Within r2SCAN+rVV10, Rb2TiPoS2 (#63) is found to have an electron effective mass along the c axis of 0.35 m0, an electron m* (∥ a) of 9.4 m0 and an electron m* (∥ b) of 10 m0.
Au6Zn2Al (#12) was studied in r2SCAN, where its interband ε_2 at 3 eV equals 9.1 and its interband ε_2 at 5 eV equals 4.5.
CrCo2ZnC (#123) was studied in r2SCAN, where its magnetic polarization J equals 0.95 T and its spin polarization at the Fermi level equals -46 %.
Pt2AuIn4 (#166) was studied in r2SCAN, where its color coordinate L* equals 80, its a* equals 0.00, its yellowness (b*) equals 4 and its chroma in the CIE L*a*b* colour space equals 4.
Within r2SCAN, Dy4Ni2InGe4 (C2/m) is found to have a number of 5d electrons per dysprosium atom in filled states of 2.2, a DOS-weighted average of E − E_F over occupied Dy 5d states of -2.55 eV, a number of 3d electrons per nickel atom in filled states of 8.9, a DOS-weighted average of E − E_F over occupied Ni 3d states of -1.96 eV, a number of 5s electrons per indium atom in filled states of 1.1 and a DOS-weighted average of E − E_F over occupied In 5s states of -6.03 eV.
La3InB (#221) was studied in r2SCAN, where its number of 5d electrons per lanthanum atom in filled states equals 2.1, its DOS-weighted average of E − E_F over occupied La 5d states equals -1.25 eV, its number of 4f electrons per lanthanum atom in filled states equals 0.1, its DOS-weighted average of E − E_F over occupied La 4f states equals -0.84 eV, its number of 5s electrons per indium atom in filled states equals 1.3 and its DOS-weighted average of E − E_F over occupied In 5s states equals -4.64 eV.
C18H42O2OsP2 (#2) was studied in r2SCAN+rVV10, where its electric field gradient V_zz at P equals -7.18 ×10²¹ V/m², its asymmetry parameter of the electric field gradient at P equals 0.06, its electric field gradient V_zz at O equals -9.45 ×10²¹ V/m², its asymmetry parameter of the electric field gradient at O equals 0.09, its magnitude of the O quadrupole coupling constant equals 5.85 MHz and its highest NQR transition frequency for O equals 1.75 MHz.
Within r2SCAN + SOC, ZrMn2C2 (P-3m1) is found to have a magnetic anisotropy energy density of -1.06 MJ/m³ and an E_MCA of -0.18 meV per magnetic atom.
Ag2Ga3Al6 (#166) was studied in r2SCAN, where its color coordinate L* equals 96, its a* equals 0.00, its yellowness (b*) equals 1 and its chroma in the CIE L*a*b* colour space equals 1.
Within r2SCAN, Mn2Pd2PtAu2 (#12) is found to have a plasma energy of 3.74 eV, a square root of the mean-square Fermi velocity of 4.82 ×10⁵ m/s, a λ × ρ_0 of 19.4 ×10⁻¹⁶ Ω m², an ω_p,min of 3.15 eV, a Drude plasma energy (maximum over directions) of 4.03 eV and a ρλ along the most favorable axis of 14.7 ×10⁻¹⁶ Ω m².
C8H10Br2Cl4N6O2Pd (P-1) was studied in r2SCAN+rVV10, where its average Bader charge of Pd equals 0.65 e, its average Bader charge of C equals 0.95 e, its average Bader charge of O equals -1.23 e, its average Bader charge of N equals -1.32 e, its average Bader charge of H equals 0.43 e and its average Bader charge of Br equals 0.03 e.
La4CuIn12 (#229) was studied in r2SCAN, where its average Bader volume of La equals 24.3 Å³, its average Bader volume of Cu equals 17.7 Å³ and its average Bader volume of In equals 27.2 Å³.